First-principles data

## ordered Zn₀.₇₅Cd₀.₂₅Se₀.₁₂₅Te₀.₈₇₅ in Pmm2, orthorhombic
WC results
remark: doubtful: it includes the strain energy of another functional's geometry
formation energy per atom: -0.40 eV atom⁻¹

## Li₂CaI₄ in C2/m, monoclinic, (110) facet, slab thickness = 8.6 Å
HSE06 hybrid DFT results
valence band maximum below the vacuum level: 7.17 eV